[r²SCAN+rVV10//rev-vdW-DF2] COH* → CO* + H* step on the Ni-terminated δ-Ni2Si(100) slab (axes b < a < c) (remark: the same calculation in rev-vdW-DF2 missed its lab check): transition-state energy relative to the adsorbed reactant = 0.61 eV
[r²SCAN] Cu at the (11-21)[1-100] symmetric tilt grain boundary in hcp Ru, 1.19 solute atoms/nm² (remark: this method missed its lab check): strongest-binding-site segregation energy, relative to the most stable site in bulk Ru (negative if bound) = -0.54 eV
[GGA-PBEsol] BaCeO3 (ilmenite type), at equilibrium lattice parameters (remark: not checked against measurements; the ilmenite-type cell's phonons weren't tested): excess energy over the perovskite form = 290.3 meV per formula unit
[LDA on r²SCAN geometries] TiAl [P4/mmm], slip by 1/6[11-2] on (111) (remark: not checked against measurements): unstable SFE with out-of-plane relaxation only = 346 mJ/m², GSFE at full slip (normal relaxation only) = 184 mJ/m²
[B2GP-PLYP-D3(BJ)//ωB97X-D3(BJ)] gas-phase dissociative electron attachment e⁻ + Al(C5Me5)Me → AlMe + C5Me5⁻ (remark: not checked against measurements): thermochemical threshold at 0 K = 0.61 eV
[B2GP-PLYP-D3(BJ)//ωB97X-D3(BJ)] gaseous Mo(CO)2(CNMe)⁺, doublet, cation of: dicarbonyl(methyl isocyanide)molybdenum (remark: a ground state's spin is unsure): electronic energy difference E(quartet) − E(doublet) = 0.33 eV
[RPBE//rev-vdW-DF2] decomposition of surface-bound SiCl2SiCl3 to surface-bound SiCl3 and SiCl2 on silicon-terminated NbSi2(10-12) (remark: the saddle has no imaginary mode on a rigid slab): transition-state energy relative to the adsorbed reactant = 0.74 eV
[GGA-PBEsol] MgO [Fm-3m], Ga diffusing interstitially, path: the lowest for long-range travel, charge +1 (remark: not checked against measurements): E_m = 1.21 eV